First-principles data

KC3ON4H (space group C2/c), element: N / r²SCAN / mean screening shift of N 1s 2.08 eV